Calculated properties

LaOsSi$_3$ (#107) / r2SCAN / density: 7.48 g/cm³ / formation energy ΔE$_{cp}$ relative to the most competing phases: 3 meV per atom / E$_{coh}$ per atom: 5.88 eV per atom / D(E$_F$): 0.37 per eV per atom
Mg$_3$In$_2$Se$_6$ (#166), temperature: 600, bands: hse06, carriers: electrons, doping: 19 / perturbation theory (r2SCAN) / electronic contribution to the dielectric constant as entered in AMSET: 6.2